First-principles data

formula, symmetry, theory, remark, magnetic moment [μB/atom], experimental value
LiTlTi4(PO4)6, R-3, HSE06, -, 0.00, -
ZnBeGe2N4, I-4, r²SCAN, -, 0.00, -
Y-In-Sn compound Y₂InSn₃, "Amm2, no. 38", r²SCAN, -, 0.00, -
MnFeGaO4, Imma, r²SCAN+U, -, 0.00, "MnFeGaO4 (spinel, Fd-3m): saturation moment per atom 0.119 μB (quenched)"
sodium ruthenium arsenide NaRuAs, "P4/nmm, no. 129", r²SCAN, -, 0.00, -
Pt-Ga compound Pt₃Ga₇, "Im3̄m, no. 229", r²SCAN, -, 0.00, -
Zr-Pd compound Zr₃Pd, "Cmcm, no. 63", r²SCAN, -, 0.00, -
Sc2Ir12Si7, P-6, r²SCAN, -, 0.00, -
gadolinium lutetium oxide GdLu₃O₆, "Ibca, no. 73", r²SCAN, the magnetic order is undecided, 0.70, -
palladium gallium telluride Pd₂GaTe, "P2₁/c, no. 14", r²SCAN, -, 0.00, -
niobium silicide NbSi, "Pnma, no. 62", r²SCAN, -, 0.00, -
Ca-Au-Al compound CaAu₁₁Al, "C2/m, no. 12", r²SCAN, -, 0.00, -
copper aluminum tin selenide CuAlSnSe₄, "I4̄, no. 82", r²SCAN, -, 0.00, -
PtCuGe₂₄Si₃₂P₆, "P1, no. 1", r²SCAN, the magnetic order is undecided, 0.01, -
Nb₃SiTe₆, "Pnma, no. 62", r²SCAN+D4, the magnetic order is undecided, 0.04, -
NiPtSi2, P21/m, r²SCAN, -, 0.00, -
scandium vanadium silicide ScVSi, "Pmmn, no. 59", r²SCAN+rVV10, -, 0.00, -
La-Au-Zn compound La₂Au₃Zn, "Fmmm, no. 69", r²SCAN, -, 0.00, -
Y4CoGa12, Im-3m, revTPSS, -, 0.00, -
sodium calcium aluminum antimonide Na₃Ca₃AlSb₄, "P6₃mc, no. 186", r²SCAN+rVV10, -, 0.00, -
Tb-Pt-Ga compound Tb₃Pt₄Ga₄, "Immm, no. 71", r²SCAN, 4f moments left out, 0.00, -
praseodymium bismuth indium oxide PrBi₇In₈O₂₄, "P1, no. 1", r²SCANh, 4f moments left out, 0.00, -
Pt-Au compound Pt₂Au, "P3̄m1, no. 164", r²SCAN, -, 0.00, -
neptunium tantalum oxide NpTaO₄, "C2/c, no. 15", r²SCAN, -, 0.00, -